Computed values

Si2 adsorbed on Si-terminated IrSi(011) (axes b < a < c) was studied in rev-vdW-DF2, where its minimum bond length from adsorbed-species silicon to surface iridium equals 2.35 angstrom, its shortest Si_ads–Si_surf distance equals 2.76 angstrom and its r(Si–Si) within the adsorbate equals 2.50 angstrom.
Within rev-vdW-DF2, SiF2CH3 adsorbed on Ir(111) is found to have a minimum bond length from adsorbed-species silicon to surface iridium of 2.36 angstrom, a C–H bond distance in the adsorbate of 1.10 angstrom, a C–Si bond distance in the adsorbate of 1.86 angstrom and a Si–F bond distance in the adsorbate of 1.62 angstrom.